| formula | system | functional | remark | E(q) − [E(q+1) + E(q−1)]/2 (positive means charge state q is never stable) [eV] |
|---|---|---|---|---|
| amorphous InGaZnO4 of low density (4.75 g/cm³) | O vacancy (charge +1; the missing O was bonded to 2 In, 1 Ga and 1 Zn; nearest metals Ga at 2.1 Å, In at 2.1 Å, Zn at 2.6 Å, In at 2.6 Å and Zn at 3.5 Å) | HSE06 | not checked against measurements; a learned potential made the glass | 0.25 |